Computed values

At the r2SCAN on HSE06 geometries level, the point defect Ca_Sn in cassiterite (tin dioxide) (charge +1, spin 3/2, about Cs symmetry, nucleus: Sn with 6 O at 1.97 to 2.14 Å, 2.14 Å from the atom with the most spin) (remark: the ground state is unsure; the isotropic part lacks core polarization) shows an isotropic component of the tin-119 hyperfine tensor of 43.3 MHz and an anisotropic part (A∥ − a)/2 of the ¹¹⁹Sn hyperfine interaction of 1.72 MHz.